Calculated properties

According to DFT (r2SCAN), Li₈TaNb₇O₂₄ (space group R3) has an electron effective mass in the ab plane of 3.0 m0 and an electron effective mass m_e* along the c direction of 1.8 m0.
At the r²SCAN+SOC level, C₁₀H₁₀FNO₃S (space group P-1) shows a SOC-induced valence-band spin splitting of 0.00 meV, a VB spin-splitting coefficient α of 0.00 eV Å, a spin splitting Δ_CB of 0.00 meV and a coefficient α of the linear-in-k spin splitting in the conduction band of 0.00 eV Å.